We ran r2SCAN on CoNi4Zn (P4/mmm) and found that its net magnetization is 0.0 μB/atom.
When AgCl6TcTl (P-31c) is calculated with r2SCAN+rVV10, the magnitude of the spin contribution to the technetium magnetic moment in the presence of SOC is 2.02 μB.
We ran r2SCAN on Rh3Sb (P63/mmc) and found that its density of states at the Fermi level is 0.71 per eV per atom.
When BaU2Te5 (I4/mcm) is calculated with r2SCAN+rVV10, the m_h (∥ ab) is 0.34 mₑ and the m*_h,∥c is 0.97 mₑ.
We ran r2SCAN on AsGaPd3 (Pmc21) and found that its interband ε_2 at 0.5 eV is 60, its interband ε_2 at 0.75 eV is 49, its interband ε_2 at 1 eV is 37, its interband ε_2 at 1.25 eV is 30, its interband ε_2 at 1.5 eV is 24 and its interband ε_2 at 2 eV is 19.
We ran r2SCAN on Ag3IrLa4 (P4/mmm) and found that its 5d-projected electron count per La site in the occupied bands is 2.2, its E_F-referenced center of mass of the occupied La 5d partial DOS is -2.04 eV, its 4f-projected electron count per La site in the occupied bands is 0.2, its E_F-referenced center of mass of the occupied La 4f partial DOS is -1.74 eV, its 5d-projected electron count per Ir site in the occupied bands is 8.0 and its E_F-referenced center of mass of the occupied Ir 5d partial DOS is -2.38 eV.
When LaRb3S6Tm2 (C2/m) is calculated with r2SCAN+rVV10, the DOS effective mass m_d* of the conduction band is 1.3 mₑ, the effective density of states at the conduction band edge at 300 K is 3.8e+19 per cm³, the energy separation between the two lowest conduction bands is 0.42 eV, the hole mass is 1.1 mₑ, the hole density-of-states effective mass is 1.9 mₑ and the effective density of states for holes at T = 300 K is 6.8e+19 per cm³.
We ran r2SCAN+rVV10 shifted to the HSE06 gap on C2H8Li2N8O8 (C2/c) and found that its n(0) is 1.87, its clamped-ion dielectric permittivity ε(∞) is 3.51, its real part of the complex refractive index at 589 nm is 2.03, its zero-frequency electronic birefringence Δn(0) is 0.747, its birefringence Δn at 589 nm is 0.983 and its photon energy at which the direct absorption coefficient reaches 1 μm⁻¹ is 2.47 eV.
When La3FeSb (Pm-3m) is calculated with r2SCAN+rVV10, the incompressibility is 59 GPa.
When LiMoO7P2 (P21) is calculated with r2SCAN+U, the rigidity modulus is 41.7 GPa, the Young's modulus E is 104 GPa, the Poisson's ratio ν is 0.24, the density is 3.32 g/cm^3, the bulk modulus −V(∂P/∂V) is 58.8 GPa and the universal elastic anisotropy index is 1.3.
When Ti4Co5Zn (P4/mmm) is calculated with r2SCAN, the V_zz(Zn) is -2.07 ×10²¹ V/m², the η_Q(Zn) is 0.00, the magnitude of the Zn quadrupole coupling constant is 6.11 MHz and the maximum zinc nuclear quadrupole resonance (NQR) frequency is 1.83 MHz.
We ran r2SCAN on Zn3Ga2Cr12Se24 (I-4m2) and found that its first-neighbor distance r(Ga–Se) is 2.41 Å, its first-neighbor distance r(Zn–Se) is 2.45 Å and its first-neighbor distance r(Cr–Se) is 2.48 Å.
When Y2ScCu (P4mm) is calculated with r2SCAN, the interband ε_2 at 3 eV is 7.1 and the interband ε_2 at 5 eV is 6.6.
We ran r2SCAN on O2SbY2 (I4/mmm) and found that its hyperbolic spectral bandwidth Δ(ħω) is 1.95 eV and its mean imaginary dielectric constant ε₂ due to interband transitions at wavelengths of 800 to 2500 nm is 0.19.
When InLiO6Pb2 (R3) is calculated with r2SCAN, the m_h (∥ ab) is 4.9 mₑ and the m*_h,∥c is 3.4 mₑ.
We ran r2SCAN on ScNb4Mn5 (P4/mmm) and found that its optical absorption per unit volume of a small spherical particle in water between 400 and 700 nm is 9.9 μm²/μm³ and its optical absorption per unit volume of a small spherical particle in water between 700 and 1350 nm is 3.8 μm²/μm³.
We ran r2SCAN+U on Cs3Ge2O11U2 (P21/c) and found that its avg. Bader charge (Cs) is 0.89 e, its avg. Bader charge (U) is 2.98 e, its avg. Bader charge (Ge) is 2.45 e and its avg. Bader charge (O) is -1.23 e.
We ran r2SCAN on NiSiSr (P213) and found that its interband ε_2 at 0.5 eV is 23, its interband ε_2 at 0.75 eV is 34, its interband ε_2 at 1 eV is 34, its interband ε_2 at 1.25 eV is 23, its interband ε_2 at 1.5 eV is 19 and its interband ε_2 at 2 eV is 20.
We ran r2SCAN on AlCaF5 (P21/c) and found that its 11 component of the elastic stiffness tensor in Voigt notation is 85.1 GPa, its 12 component of the elastic stiffness tensor in Voigt notation is 62.9 GPa, its 13 component of the elastic stiffness tensor in Voigt notation is 43.0 GPa, its 22 component of the elastic stiffness tensor in Voigt notation is 117 GPa, its 23 component of the elastic stiffness tensor in Voigt notation is 43.6 GPa and its 33 component of the elastic stiffness tensor in Voigt notation is 132 GPa.
When CdPRb (P-6m2) is calculated with r2SCAN+rVV10 shifted to the HSE06 gap, the n(0) is 2.79, the clamped-ion dielectric permittivity ε(∞) is 7.80, the real part of the complex refractive index at 589 nm is 2.87, the zero-frequency electronic birefringence Δn(0) is 0.881, the birefringence Δn at 589 nm is 0.770 and the photon energy at which the direct absorption coefficient reaches 1 μm⁻¹ is 1.02 eV.
We ran r2SCAN on Au2RhY3Zn3 (P-62m) and found that its hyperbolic spectral bandwidth Δ(ħω) is 0.00 eV and its mean imaginary dielectric constant ε₂ due to interband transitions at wavelengths of 800 to 2500 nm is 41.
We ran r2SCAN+rVV10 on KHIBr (Pm) and found that its energy above the convex hull is 65 meV per atom, its cohesive energy E_c is 2.49 eV atom⁻¹, its density is 2.80 g/cm^3 and its formation energy E_f calculated with spin–orbit coupling (SOC) is -0.929 eV atom⁻¹.
We ran r2SCAN on Cu2GaSc3 (P-3m1) and found that its E_f is -0.4 eV atom⁻¹.
When the 121Sb Mössbauer effect in GdSb2 (Cmce) is calculated with r2SCAN+rVV10, the ⟨δ⟩ relative to InSb is -0.44 mm/s.